DFT results

bare Co(0001) slab, reaction CoCp2 → Co(C5H5)* + C5H5* (CoCp2 = bis(cyclopentadienyl)cobalt) at a full inhibitor layer of butanethiol (bound by BuSH → C4H9S* + ½ H2; 6.1 per nm²), less one molecule per cell,, 1.47 nm² cell by r2SCAN+rVV10 (remark: not checked against measurements; a surface atom is drawn up, over an unknown barrier; from a constrained structure, not a true saddle; the inhibitors move aside, over an unknown barrier) => ETS relative to the separated reactants 3.54 eV, ETS − EIS, with the adsorbed state as initial state (IS) 4.07 eV, inhibitor-induced shift in transition-state energy (inhibited minus uninhibited surface, each at its best site) 4.72 eV
amorphous HfO₂ surface with an OH density of 6.7 nm⁻², reaction O-[C4H12NSi]* + MoO2Cl2 → O-MoO2Cl* + [C4H12NSi]Cl at a full inhibitor layer of bis(dimethylamino)dimethylsilane (bound by SiMe2(NMe2)2 + H* → SiC4H12N* + C2H7N; 1.7 per nm²), less one molecule per cell,, 1.19 nm² cell by r2SCAN+rVV10 (remark: not checked against measurements; one patch of a glass that a learned potential made) => ETS relative to the separated reactants 0.32 eV, ETS − EIS, with the adsorbed state as initial state (IS) 1.86 eV, ΔE, separated reactants → adsorbed products -0.75 eV, ΔEr for non-interacting reactants going to non-interacting products 0.17 eV
bare Cu(111), reaction Ru(acac)2(CO)2 → Ru(acac)(CO)2* + acac* (Ru(acac)2(CO)2 = bis(acetylacetonato)dicarbonylruthenium) at a full inhibitor layer of aniline (bound by aniline → C6H6N* + ½ H2; 5.4 per nm²), less one molecule per cell,, 1.48 nm² cell by r2SCAN+rVV10 (remark: not checked against measurements; a higher saddle may lie on the way; a surface atom is drawn up, over an unknown barrier; an unconfirmed saddle; the inhibitors move aside, over an unknown barrier) => ETS relative to the separated reactants 2.06 eV, ETS − EIS, with the adsorbed state as initial state (IS) 2.62 eV, inhibitor-induced shift in transition-state energy (inhibited minus uninhibited surface, each at its best site) 3.78 eV
bare W(110), reaction [C8H17S]* + HfCl4 → Cl* + [C8H17S]HfCl3 at a full inhibitor layer of 1-octanethiol (bound by OctSH → C8H17S* + ½ H2; 6.1 per nm²), 1.48 nm² cell by optB88-vdW//r2SCAN+rVV10 (remark: not checked against measurements; the top may be a constrained point on the way into the layer) => ETS relative to the separated reactants 5.20 eV